Computed values

A two-dimensional (2D) nanosheet of monoclinic TiHf$_3$S$_4$Se$_4$ [Pm] (thickness 1 layer) was studied in HSE06+D3, where its ionisation energy equals 6.2 eV.

Cu substituting for Ni (site 2 of 4) in Sc3Ni7P4 [C2/m] (1 in 14) was studied in r2SCAN+rVV10, where its density of states within about 0.4 eV of the Fermi energy equals 0.546 states/eV per atom.

Within r²SCAN, the (110) surface of SrRh2SiGe [P4/nmm] (4.2 Å film) is found to have a mean nearest-neighbour distance of 2.507 Å, a film thickness t from the outermost nuclear positions of 2.579 Å and a shortest interatomic distance of 2.329 Å.

Within HSE06, a (100)-oriented tetragonal Ni$_2$YbSi$_2$ surface [I4/mmm] (7.8 Å slab) is found to have a WF of 4.1 eV.

a (110)-oriented tetragonal AlAuTa$_2$ surface [P4mm] (8.0 Å slab) was studied in r2SCAN+SOC (remark: doubtful: it includes the strain energy of another functional's geometry), where its γ$_{surf}$ equals 2.1 J m-2.

Within r²SCAN, the (100) surface of La3Si2C2 [I4/mmm] (5.7 Å film) is found to have a density of states within about 0.2 eV of the Fermi energy of 0.731 states/eV per atom.

Within HSE12, a (100)-oriented monoclinic CoI$_2$O$_6$ surface [P2$_1$] (10.8 Å slab) (remark: doubtful: it includes the strain energy of another functional's geometry) is found to have a γ$_{surf}$ of 0.5 J m-2.

Within r²SCAN, rhombohedral Al$_4$Ni$_2$RhIr [R-3m] is found to have a formation energy per atom of -0.8 eV atom⁻¹.